First-principles data

1. ErZrCo2 (P4/mmm, no. 123): MACE-MPA-0 (machine-learned potential) (remark: without LO-TO splitting) ω_max(Γ) 176 1/cm